Calculated properties

(010) MgY$_2$Te$_4$ surface (space group #12), 8.5 Å thick layer; SCAN+rVV10; E$_{vac}$ − E$_{CBM}$: 3.8 eV
LaYSc$_6$ (space group #187); DFT (LDA); DOS within ~0.4 eV of E$_F$: 1.760 states/eV per atom
Na2BeGeAs2 (space group P3m1), neutral As vacancy (next to 3 Ge), 54-atom cell, from the pure elements; DFT-PBEsol; energy of formation: 2.0 eV
(10$\bar{1}$0) Ca$_3$AuIn$_3$Ge$_2$ surface (space group #189), 12.7 Å thick layer; DFT (r2SCAN); mean nearest-neighbour (NN) spacing: 2.872 angstrom; slab thickness between the outermost nuclei: 11.51 angstrom; shortest interatomic distance: 2.727 angstrom
HfZrTi$_2$As$_2$ (space group #63); SCAN+rVV10; ΔE$_f$: -1.0 eV/atom
Ba$_3$MnNb$_2$O$_9$ (barium manganese niobate) (space group #164), neutral vacancy on the O sublattice (next to 1 Mn and 1 Nb), simulation box of 30 atoms; DFT (r2SCAN); net spin magnetic moment per cell: 8 Bohr magnetons; highest spin moment of any atom: 4.286 Bohr magnetons
(001) Sc$_4$FeBi surface (space group #15), 10.3 Å thick layer; hybrid DFT (HSE06) (remark: doubtful: it includes the strain energy of another functional's geometry); surface energy per unit area: 1.3 J m⁻²
(100) UPAs surface (space group #129), 9.5 Å thick layer; DFT-PBEsol; electron work function: 3.8 eV
CoGa$_2$Al$_6$ (space group #189); DFT (r2SCAN); ΔE$_f$: -0.1 eV/atom
VWIr2 (space group Imma); DFT-PBEsol (remark: doubtful: the cell and its end members may not have kept one structure); mixing energy relative to VIr and WIr in the Cmmm structure: 22.00 meV atom⁻¹
Y$_2$PtZn$_3$ (space group #25); DFT (r2SCAN); unit cell dimension a: 3.598 angstrom; b lattice parameter: 4.389 angstrom; unit cell dimension c: 7.593 angstrom
BaGaGe (space group #187); DFT (r2SCAN); volume: 28 Å^3/atom
Y3Ni2Si2 (space group Immm), (010) surface, 10.1 Å film; hybrid DFT (HSE06); DOS within ~0.2 eV of E$_F$: 0.637 states/eV per atom
Si$_6$C$_5$Ge (space group #21); GW (G0W0 from HSE06); theoretical largest E$_g$ near the Fermi energy: 1.064 eV; theoretical E$_{LUMO}$ − E$_{HOMO}$: 1.064 eV
Si$_2$GeSn (space group #160), Sb-on-Sn substitution (site 1 of 2), sublattice concentration 1/8; DFT (r2SCAN); theoretical largest E$_g$ near the Fermi energy: 0.274 eV; theoretical E$_{LUMO}$ − E$_{HOMO}$: 0.000 eV
WSSe (space group #58), neutral vacancy on the S sublattice, 24-atom supercell, referenced to the pure elements; DFT (LDA) (remark: doubtful: it includes the strain energy of another functional's geometry); energy of formation: 4.0 eV
(100) BaIrGe surface (space group #129), 6.3 Å thick layer; r2SCAN+SOC; electron work function: 2.4 eV
CN (space group Pnnm), Co substituting for C, 1 in 16; DFT (r2SCAN); net spin magnetic moment per cell: 1 Bohr magnetons; highest spin moment of any atom: 0.592 Bohr magnetons
(11-20) RbLi2InCl6 surface (space group R-3), thickness t = 6.4 Å; DFT (r2SCAN); surface energy per unit area: 0.2 J m⁻²
(010) InBNP surface (space group #8), 7.5 Å thick layer; DFT-PBEsol (remark: doubtful: the cells may differ in a second way, such as a distortion that only some of them made, so their differences needn't come from the stated change); surface energy per unit area: 0.0 J m⁻²
Hg5SeTe4 (space group I-4), (100) surface, 10.2 Å film; hybrid DFT (HSE06); theoretical lowest direct band-gap energy E$_{dir}$: 1.936 eV
Ru$_3$Co$_2$Ni$_2$ (space group #8); MACE-MPA-0 (machine-learned potential) (remark: without LO-TO splitting); top zone-centre optical mode: 220 cm^-1
Ga$_2$S$_3$ (gallium(III) sulfide) (space group #8); hybrid DFT (HSE06) (remark: doubtful: it includes the strain energy of another functional's geometry); ΔE$_f$: -0.8 eV/atom; vs observed: Ga2S3 (Cc): formation enthalpy = -122.8 kcal/mol (298 K)
Sc5In2AlN8 (space group P2/m), neutral Sc-on-In antisite (site 2 of 2), 32-atom cell, from the pure elements; PET-OMat-S+D3(BJ) (machine-learned potential); energy of formation: -4.6 eV